Calculated properties

crystal & space group & case & theory & remark & result \\
\hline
zirconium cobalt boride Zr$_{2}$Co$_{6}$B & No. 225 & point defect $\mathrm{V_{B}}$[0], 36 atoms per supercell, pure elements as reference & r2SCAN+rVV10 & doubtful: it includes the strain energy of another functional's geometry & E$_{f}$ 2.3 eV \\
CaMg$_{2}$Ir intermetallic & No. 63 & (001) surface, 12.0 Å thick film & DFT-r2SCAN & - & electronic density of states near the Fermi level (within about 0.2 eV) 0.351 states/eV per atom \\